First-principles data

compound & symmetry & method & lowest zone-centre optical mode frequency calculated with r2SCAN (negative if imaginary) [1/cm] & maximum Γ-point phonon frequency ω_max (r²SCAN, no non-analytic term correction) [1/cm] & DFT (r2SCAN) frequency of the lowest-lying period-doubling lattice mode (imaginary taken as negative) [1/cm] & largest-magnitude imaginary frequency in the r2SCAN phonon spectrum (shown as negative, 0 if none) [1/cm] & maximum phonon energy ħω_max (r²SCAN) [1/cm] & mean vibrational frequency from the r²SCAN functional [1/cm] \\
\hline
Al4IrNi8PtTi2 & #123 & r2SCAN, harmonic & 80 & 420 & 48 & 0 & 442 & 217 \\